compound	symmetry	case	method	result
W2MgCaO8	C2/m, no. 12	-	an estimate of Ce³⁺'s light (r2SCAN+U ΔSCF and a learned potential's force constants)	estimated ΔE_Stokes(Ce³⁺) 0.54 eV; estimated bandwidth of each component of the Ce³⁺ emission doublet at room temperature 299 meV
YThSi2	P21/m	(102) surface	r2SCAN	surface energy σ 1.28 J/m^2
ScHo3S6	Ia-3, no. 206	-	r2SCAN	crystal density 5.04 g/cm³; decomposition energy (negative if stable) 11 meV/atom
TlGd4Al3Ta2O16	P21/c	-	r2SCAN+rVV10	crystal density 8.18 g/cm³; decomposition energy (negative if stable) 29 meV/atom; cohesive energy 6.97 eV atom⁻¹